{"formula": "monoclinic Pb2MnTaSi2", "sg": "C2/m, no. 12", "xc": "DFT-PBE", "remark": "doubtful: it includes the strain energy of another functional's geometry", "enthalpy of formation [eV atom⁻¹]": 0.35}